CaAl2SiO6 (C2/c): theory against experiment

### Density
| source | value | notes |
|---|---|---|
| DFT-r2SCAN | 2.68 g/cm³ | calculated |
| expt. | 3.43 g/cm³ | CaTs pyroxene, monoclinic |
| expt. | 3.438 g/cm³ | Ca-Tschermaks (clinopyroxene), X-ray density |
| expt. | 3.36 g/cm³ | pyroxene |

### Formation energy
| source | value | notes |
|---|---|---|
| DFT-r2SCAN | -3.237 eV/atom | calculated |
| expt. | -3280.3 kJ/mol, or -3.3998 eV/atom | formation enthalpy, pyroxene, 298.15 K |
| expt. | -3306.3 kJ/mol, or -3.4268 eV/atom | formation enthalpy, Ca-Al pyroxene, 298.15 K |
| expt. | -786.8 kcal/mol, or -3.412 eV/atom | formation enthalpy, calcium-aluminium pyroxene, 298 K |